A nanosheet of Br4 Ca1 Cd1 (space group C2/m) (1 layer thick) was studied in HSEsol, where its theoretical E$_{g}$^dir equals 4.593 eV.